Simulation summary

| Formula | Space group | Theory | Density of states within about 0.2 eV of the Fermi level [states/eV per atom] |
|---|---|---|---|
| Pb₃Si₂C₃ | P3m1 | rev-vdW-DF2 | 0.335 |
| Ru₅Ir | R32 | PBEsol | 0.818 |